Calculated properties

| Compound | Space group | Case | Theory | Remark | Result |
|---|---|---|---|---|---|
| GeSi₂ | Cm | +1% uniaxial strain along [010] | DFT-PBEsol | - | volume 21.0 Å^3/atom |
| lead hafnium titanium oxide Pb₂HfTiO₆ | Fm3̄m | - | DFT-r2SCAN | doubtful | average electron effective mass 0.85 m_0 |